compound  system  method  core-level Si 2p3/2 binding energy (from the vacuum level, calibrated to one measured line) [eV]  core-level Si 2p3/2 binding-energy shift (relative to the substrate's own line) [eV]
Si(100)-(2×1) slab with one OH at the same end of every dimer in a row and one H at the opposite end  surface Si atom (bonded to H and 3 Si; 1.5 Å below the surface's top heavy atom; one of 4 alike)  HSE06 ΔSCF on r2SCAN+rVV10 geometries  103.87  0.19